Simulation summary

titanium niobium carbide (TiNb5C3) in R3, no. 146; r2SCAN; volume: 14 Å³/atom
tantalum niobium carbide (Ta4Nb2C3) in P31m, no. 157; r2SCAN+SOC; volume: 14 Å³/atom